When InP (F-43m) with Ti on 3.12% of the In sites (6.1×10²⁰ cm⁻³) (periodic array of neutral dopants, at the undoped r2SCAN+rVV10 lattice, site symmetry -42m, no spin-orbit coupling) is calculated with r2SCAN meta-GGA (remark: not checked against measurements; another form is close in energy, and other methods may prefer it; other states lie between the host-like edges), the calculated energy gap between the highest occupied and lowest unoccupied bands of the doped cell on the k-point mesh is 0.402 eV.